Calculated properties

Task: estimate the WC result for a Ni-for-Rh substitution in Ba3CaRh2O9 (space group P-3m1, No. 164) (1 in 4).
Answer: mean density of states in a window of roughly ±0.4 eV centred on EF 0.470 states/eV per atom, spin polarization ratio near the Fermi energy -17.35 %, total spin magnetic moment of the cell 6.808 Bohr magnetons and largest local spin magnetic moment μ_spin 1.155 Bohr magnetons

Q: What does HSE12 give for an In-for-Ti substitution in karrooite (MgTi2O5) (1 in 12) (remark: doubtful)?
A: The computed width of the largest electronic gap close to EF is 2.856 eV.
In experiments on undoped MgTi2O5 (pseudobrookite, Cmcm), the band gap is 3.4 eV.